First-principles data

## Pb2MnSbO8 (C2/m)
DFT (r2SCAN) results
average Bader volume of Pb: 13.5 Å3
average Bader volume of Mn: 8.4 Å3
average Bader volume of Sb: 9.3 Å3
average Bader volume of O: 13.2 Å3

## copper magnesium iron oxide Cu3MgFe2O8 (R-3m)
r²SCAN+U results
interband imaginary permittivity ε″ at 0.5 eV: 9.1
interband imaginary permittivity ε″ at 0.75 eV: 2.4
interband imaginary permittivity ε″ at 1 eV: 2.8
interband imaginary permittivity ε″ at 1.25 eV: 2.4
interband imaginary permittivity ε″ at 1.5 eV: 7.4
interband imaginary permittivity ε″ at 2 eV: 2.8

## Sr10Cu5WMo4O30 (C2/m)
r²SCAN+U results
E_hull: 31 meV atom⁻¹
ρ_calc: 6.02 g cm⁻³

## Sr-Ni-Ga compound SrNiGa4 (Cmcm)
DFT (r2SCAN) results
Ni quadrupolar coupling magnitude: 5.21 MHz
max. NQR freq. (Ni): 2.66 MHz

## Mg-Zr-Zn-Al compound MgZrZnAl (Pmmm)
DFT (r2SCAN) results
average QTAIM charge of Mg: 1.49 e
average QTAIM charge of Zr: 0.81 e
average QTAIM charge of Zn: -1.26 e
average QTAIM charge of Al: -1.04 e

## KCuScS3 (P21/m)
DFT (r2SCAN) results
reflectivity for light of wavelength 450 nm: 20 %
reflectivity for light of wavelength 550 nm: 14 %
reflectivity for light of wavelength 633 nm: 16 %
reflectivity for light of wavelength 650 nm: 15 %

## Mg4Sb2N (I4/mmm)
DFT (r2SCAN) results
per-atom electron population of the occupied Sb(5s) states: 1.8
band center ε_5s − EF of occupied Sb states: -8.93 eV
per-atom electron population of the occupied Sb(5p) states: 4.7
band center ε_5p − EF of occupied Sb states: -1.98 eV
per-atom electron population of the occupied N(2p) states: 5.0
band center ε_2p − EF of occupied N states: -2.93 eV

## Y2SiI2 (P-3m1)
DFT (r2SCAN) results
electronic band gap at the r2SCAN level without SOC: 0.24 eV

## strontium silver silicide Sr2AgSi (P21/m)
DFT (r2SCAN) results
energy width ΔE of the hyperbolic window: 0.01 eV
avg. Im ε_inter for λ from 800 to 2500 nm: 14

## zirconium nickel silicide Zr3NiSi2 (Pnma)
DFT (r2SCAN) results
plasma frequency: 2.27 eV
square root of the mean-square Fermi velocity: 2.39 ×10⁵ m/s
product of resistivity and mean free path: 25.3 ×10⁻¹⁶ Ω m²
lowest plasma frequency ωp: 1.75 eV
highest plasma frequency ωp in any direction: 2.77 eV
ρ0λ along the best axis: 18.2 ×10⁻¹⁶ Ω m²

## Ca4N2S (Cmcm)
hybrid DFT (HSE06) results
computed VBM–CBM gap: 1.90 eV

## Ca-Pt-Ag compound Ca4Pt3Ag (Pmm2)
DFT (r2SCAN) results
V/N: 23.5 Å3/atom